Calculated properties

Within DFT-HSE06, tetragonal La6FeBr10 (P41, No. 76) is found to have a calculated smallest direct gap of 1.24 eV and a calculated fundamental gap including spin–orbit effects of 1.24 eV.